First-principles data

1. an NbOI2-type monolayer of NbOCl2, at -2% biaxial strain, relaxed from a polar start: r2SCAN+rVV10 (remark: not checked against measurements; it has no polar well) periodicity along the metal-oxygen chain axis 3.788 angstrom, repeat distance along the halogen-bridged axis 6.547 angstrom, separation of the two outermost atomic planes 3.93 angstrom, dimerization, long minus short halogen-bridged metal–metal distance 0.766 angstrom, 2D stress component parallel to the metal–oxygen chains, tensile positive -2.73 N/m, 2D stress along the halogen-bridging direction, tension positive -1.60 N/m